heavily magnesium-doped GaN (P63mc, 6.25% of the gallium replaced, 2.7×10²¹ dopant atoms/cm³), periodic array of neutral dopants, at the undoped r2SCAN lattice, no spin-orbit coupling
functional: LAK on r²SCAN geometries
remark: the same calculation in HSE06 missed its lab check; the Fermi level is uncertain
absorption-edge blueshift: 0.354 eV

Si(100)(2×1) with 0.5 ML NH2 and 0.5 ML H paired on each dimer, with NH2 confined to one side of the row, C atom (bonded to H, 2 C and Mg; one of 7 alike) of intact adsorbed MgCp2, coverage 0.85 per nm²
functional: r²SCAN ΔSCF on r²SCAN+rVV10 geometries
remark: its lab check passed, but had no case like this; partly dissociated, with a bond stretched by over 18%
C 1s binding energy (referenced to the vacuum level of the adsorbate-free surface, calibrated to one measured line): 287.62 eV

SiGe (F-43m) at a substitutional P doping level of 8.7×10²⁰ cm⁻³ (Si-site dopant fraction x = 3.7%), ordered alloy, periodic array of neutral dopants, at the undoped r2SCAN lattice, no spin-orbit coupling
functional: TASK on r²SCAN geometries
remark: not checked against measurements
folding-corrected band slope dE/dk at the Fermi surface relative to the undoped band's: 0.96
band-unfolding weight on the Fermi surface: 93 %
phosphorus admixture in the band at the Fermi energy: 7.5 %
projected weight of the undoped band on the atom to be replaced, at the Fermi surface: 1.7 %

Σ19 (532)[-111] symmetric tilt grain boundary in rock-salt MgO
functional: r2SCAN
remark: from thin grains and few k-points, so it can be tenths of an eV off
highest occupied level vs. bulk VBM: 0.37 eV
E_LUL − E_CBM,bulk: -1.47 eV

hydroxylated m-HfO2(001) slab with 7.6 bridge-bonded OH per nm² of surface, surface O atom (bonded to 3 Hf; 1.7 Å below the surface's top heavy atom; one of 4 alike)
functional: PBEsol ΔSCF on r²SCAN+rVV10 geometries
remark: its lab check passed, but had no case like this
EB(O 1s) (E_vac = 0, calibrated to one experimental line): 535.31 eV
ΔBE(O 1s) vs. the substrate peak: -0.09 eV

amorphous SiO2 with 1.4 free OH groups per nm², one impact of a neutral 50 eV Ar atom, incident at 75° from the normal, on a line that passes 1.57 Å from O 0.6 Å below the top and 1.87 Å from O 0.4 Å below the top, slab at 0 K
functional: r²SCAN molecular dynamics
remark: not checked against measurements; one trajectory, not a mean; a learned potential made the glass
Ar kinetic energy after reflection: 39.77 eV
kinetic energy of reflected argon normalised to its impact energy (E/E0): 79.5 %
exit angle of the scattered Ar from the surface normal: 72 °
lab-frame scattering angle of reflected Ar w.r.t. its incident direction: 33 °

gaseous TaHF, name: fluorohydridotantalum
functional: B2GP-PLYP-D3(BJ)//ωB97X-D3(BJ)
remark: not checked against measurements; spin-contaminated
VDE of the anion: 1.15 eV

amorphous In-Ga mixed oxide with a molar In-to-Ga ratio of 2:1, In atom (neighbours O at 2.16, 2.20, 2.24, 2.24 and 2.27 Å; H at 1.90 Å; nearest metal In at 3.27 Å; 1.9 Å from the defect) at an O vacancy holding two H (charge +2; as one H on metal and a hydroxyl; the missing O was bonded to 4 In; nearest metals In at 2.1 Å, In at 2.2 Å, In at 2.3 Å, In at 2.6 Å and In at 3.6 Å)
functional: LAK on r²SCAN geometries
remark: such values missed their lab check, which had only other elements; a learned potential made the glass
¹¹⁵In nuclear quadrupole coupling constant (C_Q): 77 MHz
asymmetry parameter of the nuclear quadrupole interaction: 0.43

octafluorocyclobutane adsorbed on β-Si3N4(0001) with 6.0 NH2 and 6.0 NH per nm², coverage 0.67 per nm², intact
functional: rev-vdW-DF2//r²SCAN+rVV10
remark: not checked against measurements
adsorption energy E_ads (negative = exothermic): -0.18 eV

gaseous Et2O, name: diethyl ether
functional: binary-encounter-Bethe (BEB) theory on Hartree-Fock orbitals with an ωB97M-V threshold
remark: not checked against measurements
total cross section for ionization by electron impact at 10 eV: 0.0349 Å²
total cross section for ionization by electron impact at 12 eV: 0.254 Å²
total cross section for ionization by electron impact at 15 eV: 1.01 Å²
total cross section for ionization by electron impact at 20 eV: 3.50 Å²
total cross section for ionization by electron impact at 30 eV: 7.60 Å²
total cross section for ionization by electron impact at 50 eV: 11.3 Å²

formation of the CF2Br⁺/Cl⁻ ion pair in electron collisions with free CF2ClBr molecules
functional: ωB97M-V//ωB97X-D3(BJ)
remark: not checked against measurements
reaction threshold energy from thermochemistry at 0 K: 8.16 eV

tBuCOOH adsorbed on bare α-MoO3(010), coverage 0.77 per nm², intact
functional: HSE06-D3//r²SCAN+rVV10
adsorption energy E_ads (negative = exothermic): -0.51 eV

amorphous indium gallium zinc oxide with an atomic ratio of In:Ga:Zn = 5:1:3, O atom (bonded to 2 In and 1 Zn; to 3 In and 1 Zn without the defect; 2.37 Å from the defect) at an O vacancy (charge 0; the missing O was bonded to 3 In and 1 Ga; nearest metals In at 2.0 Å, In at 2.1 Å, In at 2.3 Å, Ga at 2.6 Å and In at 3.5 Å)
functional: r2SCAN
remark: such values missed their lab check; a learned potential made the glass; it may ionize in a larger cell
¹⁷O quadrupolar coupling constant C_Q: 4.66 MHz
asymmetry parameter of the nuclear quadrupole interaction: 0.42

MgO in the rock-salt structure, (001) film clamped to the lattice of NbN, space group I4/mmm
functional: r²SCAN+rVV10
remark: not checked against measurements
O-projected weight of the valence band edge: 0.99
fractional contribution of magnesium to the conduction band edge: 0.50
fractional contribution of oxygen to the conduction band edge: 0.50

clean GaAs(111)A-(2×2) surface, reaction CBr4(g) → CBr3* + Br* (dissociative adsorption; CBr3 goes to the As atom and Br to the Ga atom) at two bonded surface atoms (bare Ga and bare As), 1.66 nm² cell
functional: rev-vdW-DF2//r²SCAN+rVV10
remark: r2SCAN+rVV10 missed its lab check on barriers; other bonds change too
activation energy of the reverse reaction: 1.08 eV

the gas-phase dissociative ionization e⁻ + MnBr → Mn⁺ + Br + 2 e⁻
functional: r²SCAN-D4//ωB97X-D3(BJ)
remark: not checked against measurements; includes a large, rough spin-orbit shift
reaction threshold energy from thermochemistry at 0 K: 10.49 eV